Relaxed structures from a DFT study of interstitial Ag near the interface of amorphous HfO2 on amorphous InGaZn4O7

They can include metastable forms and reference structures, such as a clean host or a free molecule. Learned potentials proposed many of the starting structures, and made any amorphous part.

A periodic cell (AgGa11Hf40In11O157Zn44, charge +4, net moment 1 μB), relaxed in r2SCAN:
264
Lattice="11 0 0 0 11 0 0 0 26.5684" pbc="T T T"
O 4.7 8.414 0.201
O 2.886 6.421 0.598
O 0.233 7.395 0.619
Zn 5.649 1.62 0.977
In 1.06 2.585 0.974
O 9.709 9.459 1.108
O 1.966 10.013 1.067
Zn 0.121 10.726 1.083
Zn 2.822 8.32 1.273
Zn 9.551 4.975 1.398
O 5.926 5.174 1.378
O 5.26 10.693 1.453
O 0.593 4.603 1.561
In 7.872 10.351 1.577
Zn 3.327 0.124 1.934
Zn 4.263 5.99 1.932
Ag 6.788 7.117 1.925
O 10.675 1.405 2.157
O 2.512 1.882 2.339
Zn 10.288 7.902 2.286
O 8.801 6.546 2.415
O 5.477 2.547 2.659
O 8.716 3.742 2.664
Zn 6.723 4.045 2.761
O 4.031 7.744 2.86
Zn 5.187 9.269 2.966
O 7.73 0.811 3.097
Ga 9.128 2.007 3.084
O 7.135 8.965 3.066
Zn 1.408 5.167 3.199
O 3.404 5.315 3.562
In 3.662 3.163 3.676
Zn 0.932 1.813 3.755
O 0.122 6.499 3.776
O 4.074 10.695 3.851
Zn 5.844 0.91 4.028
O 10.249 9.106 3.998
In 8.944 5.639 4.295
O 1.638 3.511 4.37
O 6.969 4.849 4.542
O 10.019 1.816 4.72
Ga 3.509 6.979 4.677
O 2.207 8.44 4.656
Zn 8.248 8.873 4.732
Zn 10.259 10.87 4.849
Ga 0.447 7.943 4.865
O 1.353 0.327 5.087
Ga 2.854 10.119 5.115
O 4.825 2.281 5.172
O 5.049 7.481 5.558
Zn 6.286 3.443 5.653
O 8.21 7.168 5.655
Zn 1.027 4.686 5.881
O 10.003 4.939 5.927
O 6.103 10.944 5.989
Zn 6.441 6.221 6.122
O 8.853 10.276 6.077
O 2.392 6.089 6.176
Zn 9.58 3.046 6.287
Ga 1.191 1.416 6.638
O 0.065 7.878 6.642
Zn 5.435 9.082 6.63
Zn 4.653 1.134 6.739
O 7.754 2.446 6.714
Ga 7.668 0.516 6.849
O 3.548 9.829 6.807
O 0.503 3.072 6.95
O 5.376 4.675 6.949
O 2.823 1.245 7.438
In 9.425 6.593 7.393
Zn 3.663 5.314 7.511
Zn 10.287 9.585 7.462
O 10.963 0.434 7.615
Zn 1.764 7.494 7.756
O 7.672 5.516 8.02
O 6.329 8.367 8.236
O 5.243 2.013 8.418
Ga 2.683 10.519 8.437
In 6.556 3.676 8.48
O 7.636 0.264 8.655
O 10.819 5.682 8.716
O 9.388 8.403 8.75
O 1.364 9.216 8.678
Zn 0.674 3.936 8.759
O 3.389 6.937 8.824
O 2.631 4.194 8.887
Zn 3.327 2.384 9.168
Zn 4.634 8.376 9.336
Ga 0.208 0.982 9.391
Zn 5.725 0.586 9.621
In 6.766 6.476 9.624
O 4.179 10.266 9.575
O 1.998 0.788 9.811
O 10.668 2.655 9.802
In 7.702 9.377 9.754
O 5.355 4.924 10.032
O 10.044 10.935 10.308
Zn 8.28 1.371 10.384
O 7.376 3.136 10.415
In 10.964 9.028 10.354
In 3.301 5.532 10.468
Ga 10.337 5.973 10.463
O 6.05 8.05 10.772
O 8.479 6.152 10.864
O 4.086 2.107 10.986
O 0.613 7.178 10.992
O 6.918 0.015 11.054
Zn 5.583 3.353 11.378
In 3.309 0.007 11.501
O 8.948 8.908 11.473
Zn 8.462 4.297 11.622
O 10.464 4.597 11.707
Zn 10.799 2.658 11.768
O 1.557 9.819 11.882
O 2.316 4.596 12.093
O 3.724 6.927 12.057
Zn 2.083 7.986 12.152
Zn 9.384 10.672 12.22
O 9.101 1.639 12.261
Zn 2.773 2.671 12.41
Zn 8.322 7.425 12.53
Ga 5.181 7.984 12.504
O 4.704 9.765 12.554
Zn 6.374 10.803 12.905
O 1.028 1.864 12.998
Zn 0.597 5.443 13.086
O 5.154 4.021 13.162
O 3.724 0.985 13.417
O 6.544 7.053 13.359
O 8.205 4.134 13.55
Zn 3.513 5.132 13.612
O 1.374 7.145 13.736
Zn 1.016 10.923 13.694
O 6.554 1.626 13.752
Ga 8.279 2.3 13.823
O 10.196 10.017 13.848
Zn 6.503 5.113 13.934
O 9.54 6.701 13.874
Zn 10.738 8.166 14.283
O 7.144 9.601 14.255
O 2.982 3.23 14.447
Zn 4.066 10.282 14.566
Hf 4.829 2.239 14.668
O 10.951 4.306 14.657
O 4.501 8.234 14.71
O 2.161 9.772 14.858
Hf 1.161 2.735 15.019
O 9.298 1.548 15.16
Hf 9.287 5.297 15.331
Hf 8.721 10.357 15.341
O 3.108 5.793 15.409
Hf 2.55 7.748 15.368
Hf 6.487 7.862 15.471
O 0.968 0.909 15.648
O 7.255 5.919 15.585
O 4.762 0.68 15.99
O 5.153 3.776 16.031
O 0.611 7.966 16.121
O 8.437 8.379 16.1
O 8.217 3.803 16.246
O 7.53 0.477 16.549
O 10.227 10.037 16.594
O 1.851 3.339 16.872
Hf 1.288 10.288 16.855
O 5.347 6.516 17.001
O 5.858 9.077 16.993
Hf 3.419 4.653 17.06
O 9.792 6.045 17.143
Hf 8.755 2.077 17.173
O 2.858 8.749 17.166
Hf 6.589 4.717 17.339
Hf 10.043 8.066 17.402
Hf 5.825 0.037 17.635
O 1.923 0.666 18.136
O 10.254 3.517 18.109
Hf 4.439 7.912 18.135
O 10.119 1.029 18.322
O 7.236 2.822 18.29
O 2.947 6.174 18.327
O 4.875 4.23 18.504
Hf 0.902 2.282 18.553
O 0.29 9.375 18.626
O 7.682 5.837 18.794
O 8.752 8.639 18.949
O 4.663 9.861 18.928
O 7.446 0.19 19.021
O 5.057 1.466 19.211
Hf 9.581 5.1 19.204
O 2.273 3.713 19.356
O 0.276 6.793 19.391
Hf 9.34 10.595 19.586
O 5.601 7.38 19.767
Hf 4.174 3.19 20.078
Hf 1.855 5.639 20.07
Hf 7.17 1.946 20.201
Hf 7.641 7.544 20.186
Hf 1.013 8.711 20.332
O 8.579 3.629 20.408
Hf 4.316 10.916 20.541
O 0.568 1.941 20.582
O 2.723 7.558 20.624
O 2.353 10.25 20.645
O 8.926 1.125 20.838
O 10.892 4.622 20.812
O 8.991 6.374 20.993
O 5.899 3.313 21.136
O 10.854 10.288 21.085
O 3.623 5.038 21.155
O 3.325 1.596 21.288
O 6.145 0.488 21.411
O 8.381 9.514 21.388
Hf 9.927 2.741 21.588
Hf 4.671 7.31 21.581
O 4.735 9.379 21.825
Hf 1.53 0.665 21.856
O 6.729 7.906 22.071
O 10.976 7.966 22.11
O 1.402 5.925 22.313
Hf 10.259 5.887 22.487
O 5.755 5.818 22.589
Hf 6.657 9.985 22.583
O 7.976 2.5 22.811
Hf 9.922 9.763 22.911
O 10.737 1.056 22.996
O 1.781 3.25 23.047
Hf 6.539 3.997 22.957
Hf 2.986 4.711 23.093
O 1.511 9.797 23.163
O 10.336 3.925 23.327
O 3.595 7.179 23.31
Hf 1.618 7.737 23.443
O 8.193 5.381 23.487
O 4.597 3.432 23.568
O 8.28 10.728 23.722
O 8.888 8.014 23.846
Hf 7.043 7.033 23.937
O 2.261 1.069 23.976
O 5.822 0.568 24.194
O 5.848 8.767 24.319
Hf 0.469 2.399 24.406
Hf 4.18 1.674 24.539
O 0.149 6.753 24.534
Hf 7.89 1.496 24.645
O 2.566 5.618 24.863
O 10.73 9.578 24.95
O 6.968 3.37 25
Zn 8.98 4.234 24.956
O 5.663 5.996 25.194
Hf 1.803 10.393 25.196
O 9.557 2.314 25.327
O 2.346 8.407 25.255
Hf 3.998 7.091 25.408
O 3.765 10.896 25.639
O 1.148 3.685 25.811
Hf 9.794 8.008 25.795
Hf 5.605 10.042 25.908
O 0.813 0.958 26.138
Zn 5.689 4.277 26.167
O 9.732 5.515 26.174
O 7.726 7.639 26.217
O 4.55 2.601 26.256
Hf 1.01 5.716 26.252
O 7.546 9.104 26.302
O 7.131 0.618 26.505

A periodic cell (AgGa11Hf40In11O157Zn44, charge +5), relaxed in r2SCAN:
264
Lattice="11 0 0 0 11 0 0 0 26.5684" pbc="T T T"
O 4.705 8.411 0.198
O 2.888 6.418 0.593
O 0.239 7.401 0.615
Zn 5.655 1.617 0.983
In 1.065 2.586 0.975
O 9.711 9.457 1.107
O 1.967 10.019 1.056
Zn 0.12 10.728 1.086
Zn 2.807 8.317 1.265
Zn 9.554 4.977 1.402
O 5.921 5.175 1.377
O 5.265 10.69 1.45
O 0.597 4.603 1.557
In 7.873 10.349 1.575
Zn 3.329 0.123 1.935
Zn 4.263 5.998 1.938
Ag 6.779 7.116 1.921
O 10.678 1.406 2.158
O 2.515 1.88 2.339
Zn 10.287 7.897 2.286
O 8.806 6.544 2.415
O 5.479 2.549 2.661
O 8.715 3.74 2.663
Zn 6.724 4.046 2.759
O 4.01 7.749 2.859
Zn 5.185 9.261 2.957
O 7.729 0.808 3.095
Ga 9.127 2.006 3.083
O 7.134 8.963 3.063
Zn 1.411 5.165 3.197
O 3.407 5.316 3.567
In 3.663 3.162 3.677
Zn 0.933 1.812 3.755
O 0.128 6.496 3.779
O 4.078 10.692 3.849
Zn 5.843 0.906 4.028
O 10.247 9.104 3.998
In 8.945 5.637 4.292
O 1.638 3.51 4.37
O 6.969 4.846 4.542
O 10.015 1.813 4.721
Ga 3.504 6.977 4.682
O 2.207 8.439 4.67
Zn 8.249 8.866 4.727
Zn 10.257 10.868 4.84
Ga 0.445 7.943 4.867
O 1.355 0.326 5.086
Ga 2.857 10.12 5.114
O 4.826 2.276 5.175
O 5.047 7.479 5.558
Zn 6.285 3.439 5.651
O 8.207 7.163 5.657
Zn 1.024 4.681 5.879
O 10.001 4.936 5.927
O 6.101 10.944 5.998
Zn 6.437 6.214 6.106
O 8.852 10.273 6.075
O 2.39 6.083 6.186
Zn 9.576 3.044 6.286
Ga 1.189 1.412 6.635
O 0.06 7.876 6.644
Zn 5.442 9.08 6.624
Zn 4.649 1.133 6.742
O 7.75 2.444 6.724
Ga 7.671 0.514 6.846
O 3.557 9.835 6.807
O 0.5 3.066 6.951
O 5.381 4.671 6.955
O 2.82 1.244 7.444
In 9.425 6.582 7.39
Zn 10.275 9.579 7.45
Zn 3.662 5.3 7.512
O 10.974 0.417 7.618
Zn 1.762 7.48 7.751
O 7.681 5.503 8.032
O 6.332 8.364 8.242
O 5.23 2.01 8.44
Ga 2.684 10.512 8.429
In 6.561 3.668 8.48
O 7.64 0.259 8.656
O 10.826 5.685 8.719
O 1.381 9.199 8.689
Zn 0.671 3.932 8.757
O 3.391 6.928 8.829
O 9.393 8.398 8.756
O 2.63 4.186 8.897
Zn 3.322 2.376 9.176
Zn 4.629 8.37 9.321
Ga 0.209 0.975 9.389
Zn 5.742 0.558 9.594
In 6.761 6.472 9.618
O 4.18 10.26 9.58
O 2 0.782 9.815
O 10.662 2.646 9.797
In 7.71 9.369 9.754
O 5.355 4.92 10.045
In 10.967 9.017 10.341
O 10.052 10.926 10.315
Zn 8.281 1.365 10.385
O 7.37 3.126 10.422
In 3.303 5.529 10.468
Ga 10.33 5.969 10.463
O 6.039 8.048 10.773
O 8.471 6.154 10.868
O 6.915 0.006 11.049
O 4.061 2.114 11.024
O 0.598 7.173 11.017
Zn 5.584 3.355 11.384
O 8.945 8.907 11.484
In 3.3 10.998 11.483
Zn 8.455 4.295 11.618
O 10.457 4.589 11.704
Zn 10.787 2.651 11.76
O 1.561 9.811 11.896
O 2.312 4.598 12.097
O 3.72 6.92 12.081
Zn 2.072 7.973 12.167
Zn 9.403 10.665 12.224
O 9.096 1.626 12.266
Zn 2.759 2.674 12.412
Zn 8.319 7.418 12.528
Ga 5.186 7.976 12.492
O 4.715 9.771 12.571
Zn 6.406 10.803 12.9
O 1.021 1.857 12.986
Zn 0.59 5.436 13.08
O 5.154 4.023 13.173
O 3.682 0.943 13.44
O 6.538 7.063 13.375
O 8.201 4.133 13.548
Zn 3.513 5.139 13.613
O 6.543 1.629 13.748
Zn 1.029 10.911 13.688
Ga 8.274 2.298 13.823
O 1.369 7.131 13.757
Zn 6.506 5.119 13.933
O 9.535 6.693 13.873
O 10.2 10.014 13.864
Zn 10.727 8.158 14.273
O 7.143 9.607 14.267
O 2.979 3.204 14.408
Zn 4.077 10.262 14.538
Hf 4.833 2.252 14.684
O 10.947 4.293 14.651
O 4.492 8.257 14.73
O 2.176 9.756 14.853
Hf 1.149 2.718 15.007
O 9.3 1.55 15.16
Hf 9.286 5.286 15.324
Hf 8.719 10.363 15.344
O 3.11 5.779 15.421
Hf 2.546 7.733 15.386
Hf 6.501 7.864 15.486
O 0.97 0.885 15.628
O 7.258 5.919 15.589
O 4.761 0.662 15.967
O 5.137 3.762 16.046
O 0.6 8.006 16.119
O 8.453 8.378 16.101
O 8.209 3.798 16.241
O 7.521 0.489 16.537
O 10.216 10.052 16.628
O 1.851 3.325 16.844
Hf 1.295 10.285 16.862
O 5.351 6.53 16.995
O 5.87 9.084 17.001
Hf 3.406 4.652 17.099
O 9.804 6.034 17.137
Hf 8.744 2.08 17.174
O 2.854 8.754 17.172
Hf 6.591 4.728 17.346
Hf 10.051 8.049 17.429
Hf 5.824 0.045 17.637
O 1.936 0.671 18.126
O 10.245 3.5 18.116
Hf 4.444 7.921 18.14
O 10.136 1.018 18.302
O 7.239 2.841 18.296
O 2.946 6.198 18.328
Hf 0.914 2.287 18.549
O 4.883 4.25 18.512
O 0.296 9.377 18.633
O 7.686 5.846 18.787
O 8.746 8.642 18.944
O 4.661 9.872 18.926
O 7.455 0.209 19.006
O 5.059 1.476 19.203
Hf 9.579 5.105 19.213
O 2.288 3.741 19.305
O 0.263 6.799 19.368
Hf 9.338 10.588 19.592
O 5.6 7.385 19.769
Hf 4.178 3.202 20.085
Hf 1.843 5.652 20.076
Hf 7.174 1.959 20.207
Hf 7.64 7.553 20.193
Hf 1.022 8.732 20.344
O 8.585 3.644 20.411
Hf 4.319 10.929 20.54
O 0.58 1.954 20.569
O 2.717 7.562 20.633
O 2.356 10.268 20.648
O 8.944 1.148 20.811
O 10.901 4.63 20.807
O 8.992 6.38 20.993
O 5.9 3.325 21.133
O 10.856 10.303 21.087
O 3.606 5.028 21.157
O 3.329 1.613 21.28
O 6.153 0.497 21.402
O 8.383 9.527 21.373
Hf 9.944 2.76 21.591
Hf 4.673 7.323 21.588
O 4.736 9.391 21.822
Hf 1.534 0.686 21.864
O 6.733 7.919 22.071
O 10.98 7.975 22.105
O 1.395 5.93 22.313
Hf 10.248 5.906 22.507
O 5.761 5.829 22.579
Hf 6.658 9.994 22.584
O 7.972 2.503 22.797
Hf 9.933 9.767 22.917
O 10.736 1.073 22.986
O 1.758 3.234 23.017
Hf 6.535 4.006 22.961
Hf 2.962 4.698 23.09
O 1.505 9.806 23.163
O 10.333 3.94 23.33
O 3.598 7.189 23.311
Hf 1.621 7.742 23.446
O 8.191 5.386 23.489
O 4.587 3.436 23.564
O 8.287 10.733 23.714
O 8.897 8.012 23.836
Hf 7.044 7.041 23.939
O 2.266 1.076 23.98
O 5.828 0.571 24.185
O 5.853 8.774 24.314
Hf 0.464 2.4 24.414
Hf 4.188 1.677 24.543
O 0.146 6.759 24.53
Hf 7.888 1.497 24.64
O 2.556 5.626 24.851
O 10.729 9.583 24.948
O 6.967 3.372 24.993
Zn 8.976 4.239 24.96
O 5.663 5.992 25.186
Hf 1.809 10.398 25.201
O 9.554 2.319 25.322
O 2.348 8.411 25.255
Hf 3.998 7.087 25.408
O 3.771 10.899 25.638
O 1.163 3.684 25.806
Hf 9.795 8.014 25.799
Hf 5.609 10.041 25.909
O 0.809 0.961 26.135
Zn 5.688 4.277 26.168
O 9.737 5.515 26.175
O 7.724 7.636 26.207
O 4.562 2.603 26.259
Hf 1.008 5.716 26.251
O 7.556 9.102 26.292
O 7.134 0.616 26.499

A periodic cell (AgGa11Hf40In11O157Zn44, charge +4, net moment 1 μB), relaxed in HSE06:
264
Lattice="11 0 0 0 11 0 0 0 26.5684" pbc="T T T"
O 4.683 8.427 0.171
O 2.881 6.421 0.585
O 0.221 7.387 0.619
Zn 5.647 1.625 0.974
In 1.071 2.582 0.966
O 9.702 9.467 1.103
O 1.965 10.017 1.06
Zn 0.12 10.73 1.069
Zn 2.841 8.327 1.261
Zn 9.562 4.97 1.404
O 5.947 5.205 1.384
O 5.245 10.7 1.447
O 0.6 4.591 1.554
In 7.871 10.35 1.566
Zn 3.316 0.133 1.936
Zn 4.254 5.986 1.919
Ag 6.819 7.109 1.949
O 10.689 1.414 2.146
O 2.516 1.9 2.332
Zn 10.277 7.907 2.284
O 8.796 6.532 2.436
O 5.472 2.559 2.656
O 8.715 3.728 2.653
Zn 6.73 4.049 2.758
O 4.051 7.741 2.846
O 7.143 8.949 3.043
Zn 5.187 9.278 2.961
O 7.736 0.807 3.074
Ga 9.134 1.999 3.066
Zn 1.407 5.162 3.191
O 3.406 5.312 3.551
In 3.665 3.172 3.67
Zn 0.935 1.819 3.754
O 0.117 6.481 3.789
O 4.069 10.69 3.861
Zn 5.83 0.924 4.021
O 10.255 9.095 4.005
In 8.952 5.633 4.311
O 1.653 3.512 4.365
O 6.988 4.848 4.542
O 2.204 8.428 4.633
O 10.023 1.81 4.699
Ga 3.516 6.977 4.661
Zn 8.265 8.859 4.726
Ga 0.45 7.925 4.867
Zn 10.262 10.867 4.852
O 1.358 0.326 5.085
Ga 2.847 10.102 5.118
O 4.837 2.312 5.16
O 5.052 7.484 5.541
Zn 6.308 3.454 5.672
O 8.225 7.157 5.662
Zn 1.035 4.678 5.878
O 10.005 4.927 5.931
O 6.081 10.953 6.008
Zn 6.439 6.227 6.106
O 8.845 10.281 6.069
O 2.407 6.085 6.166
Zn 9.593 3.029 6.279
Ga 1.207 1.4 6.642
O 0.071 7.873 6.643
Zn 5.404 9.078 6.65
Zn 4.669 1.19 6.738
O 7.763 2.431 6.711
Ga 7.656 0.51 6.85
O 3.496 9.761 6.814
O 0.522 3.056 6.946
O 5.395 4.684 6.964
O 2.842 1.214 7.427
In 9.431 6.58 7.4
Zn 3.668 5.32 7.521
Zn 10.27 9.575 7.457
O 10.985 0.416 7.613
Zn 1.803 7.528 7.734
O 7.684 5.514 8.049
O 6.318 8.362 8.248
O 5.253 2.033 8.431
Ga 2.686 10.507 8.442
In 6.551 3.696 8.503
O 7.629 0.246 8.652
O 10.789 5.66 8.73
O 9.377 8.396 8.746
O 1.364 9.213 8.701
Zn 0.676 3.932 8.761
O 3.396 6.929 8.825
O 2.639 4.193 8.905
Zn 3.328 2.377 9.178
Ga 0.221 0.967 9.388
Zn 4.637 8.366 9.367
Zn 5.727 0.572 9.606
In 6.778 6.478 9.633
O 4.178 10.262 9.582
O 2.01 0.786 9.8
O 10.689 2.636 9.802
In 7.7 9.375 9.754
O 5.367 4.935 10.045
In 10.95 9.024 10.34
O 10.057 10.928 10.305
Zn 8.273 1.368 10.392
O 7.37 3.135 10.419
In 3.318 5.533 10.474
Ga 10.324 5.973 10.47
O 6.085 8.053 10.774
O 8.474 6.145 10.877
O 6.923 0.012 11.048
O 4.08 2.097 10.998
O 0.574 7.192 11.004
Zn 5.574 3.346 11.388
In 3.313 0.004 11.507
O 8.946 8.907 11.459
Zn 8.47 4.291 11.624
O 10.473 4.593 11.702
Zn 10.793 2.649 11.767
O 1.56 9.843 11.889
O 3.718 7.004 11.958
O 2.349 4.617 12.112
Zn 2.063 7.997 12.144
Zn 9.393 10.662 12.215
O 9.098 1.635 12.265
Zn 2.772 2.674 12.417
Zn 8.321 7.429 12.531
Ga 5.181 7.992 12.49
O 4.707 9.769 12.558
Zn 6.368 10.812 12.902
O 1.03 1.873 13.001
Zn 0.591 5.446 13.092
O 5.155 4.018 13.179
O 3.735 0.981 13.42
O 6.532 7.061 13.36
O 8.204 4.129 13.55
Zn 3.5 5.075 13.674
O 1.383 7.148 13.738
Zn 1.015 10.916 13.698
O 6.554 1.628 13.759
Ga 8.275 2.298 13.823
Zn 6.512 5.119 13.928
O 9.538 6.7 13.881
O 10.186 10.015 13.853
Zn 10.739 8.162 14.291
O 7.147 9.608 14.259
O 2.976 3.206 14.462
Zn 4.058 10.277 14.574
Hf 4.828 2.232 14.676
O 10.944 4.303 14.662
O 4.491 8.222 14.714
O 2.159 9.767 14.876
Hf 1.145 2.723 15.019
O 9.283 1.553 15.166
Hf 9.281 5.297 15.339
Hf 8.717 10.358 15.348
O 3.087 5.784 15.444
Hf 2.546 7.742 15.376
Hf 6.483 7.867 15.466
O 0.954 0.9 15.642
O 7.253 5.923 15.583
O 4.767 0.68 15.995
O 5.133 3.776 16.045
O 0.607 7.973 16.126
O 8.436 8.382 16.097
O 8.206 3.811 16.255
O 7.534 0.476 16.562
O 10.221 10.035 16.6
O 1.83 3.327 16.868
Hf 1.279 10.281 16.855
O 5.359 6.523 17.004
O 5.854 9.082 16.986
Hf 3.398 4.634 17.093
Hf 8.751 2.084 17.177
O 9.79 6.05 17.15
O 2.856 8.74 17.172
Hf 6.575 4.72 17.335
Hf 10.033 8.072 17.402
Hf 5.829 0.038 17.638
O 1.907 0.664 18.13
O 10.246 3.512 18.103
Hf 4.449 7.918 18.128
O 10.106 1.032 18.328
O 7.231 2.82 18.29
O 2.955 6.178 18.339
O 4.872 4.227 18.51
Hf 0.892 2.277 18.552
O 0.28 9.37 18.628
O 7.678 5.837 18.798
O 4.67 9.861 18.928
O 7.44 0.188 19.029
O 8.745 8.637 18.951
O 5.057 1.464 19.215
Hf 9.569 5.088 19.207
O 2.285 3.721 19.32
O 0.293 6.801 19.411
Hf 9.333 10.594 19.592
O 5.596 7.383 19.77
Hf 4.171 3.189 20.085
Hf 1.864 5.644 20.069
Hf 7.165 1.945 20.2
Hf 7.638 7.532 20.176
Hf 1.011 8.708 20.331
O 8.579 3.623 20.403
Hf 4.317 10.918 20.538
O 0.57 1.944 20.581
O 2.719 7.554 20.646
O 2.357 10.243 20.652
O 8.92 1.125 20.838
O 10.888 4.618 20.804
O 8.995 6.369 20.979
O 5.898 3.314 21.134
O 10.855 10.285 21.084
O 3.609 5.014 21.159
O 3.319 1.592 21.276
O 6.137 0.494 21.413
O 8.39 9.519 21.39
Hf 9.925 2.733 21.587
Hf 4.675 7.331 21.585
O 4.745 9.385 21.825
Hf 1.526 0.659 21.851
O 6.735 7.911 22.06
O 10.975 7.962 22.111
O 1.399 5.92 22.311
Hf 10.263 5.878 22.468
O 5.756 5.832 22.589
Hf 6.671 9.989 22.576
O 7.972 2.509 22.81
Hf 6.542 4.008 22.95
Hf 9.925 9.762 22.912
O 10.743 1.067 22.985
O 1.788 3.251 23.067
Hf 2.983 4.714 23.096
O 1.491 9.793 23.162
O 10.337 3.924 23.315
O 3.595 7.176 23.31
Hf 1.613 7.73 23.439
O 8.195 5.398 23.474
O 4.601 3.445 23.568
O 8.286 10.742 23.714
Hf 7.042 7.046 23.93
O 8.884 8.035 23.852
O 2.263 1.062 23.963
O 5.825 0.589 24.2
O 5.882 8.797 24.3
Hf 0.468 2.396 24.406
Hf 4.179 1.687 24.538
O 0.141 6.76 24.531
Hf 7.881 1.502 24.642
Zn 8.983 4.236 24.939
O 2.542 5.633 24.853
O 6.981 3.39 24.99
O 10.731 9.585 24.955
O 5.661 6.021 25.19
O 2.344 8.413 25.239
Hf 1.808 10.396 25.186
O 9.555 2.311 25.313
Hf 3.98 7.089 25.407
O 3.766 10.912 25.625
O 1.152 3.679 25.812
Hf 9.806 8.011 25.785
Hf 5.604 10.052 25.9
O 0.821 0.964 26.127
O 4.563 2.615 26.246
Zn 5.704 4.299 26.16
O 9.739 5.501 26.173
Hf 0.993 5.71 26.249
O 7.737 7.678 26.227
O 7.514 9.101 26.33
O 7.128 0.62 26.507
